Simulation summary

1. Ca₆Pt₅Ag in Cmmm, No. 65: r2SCAN quadrupole asymmetry parameter for silver 0.02
2. BaLa₂Sb₂ in P4/mbm, No. 127, 121Sb Mössbauer spectroscopy: r²SCAN+rVV10 quadrupole asymmetry parameter for antimony 0.27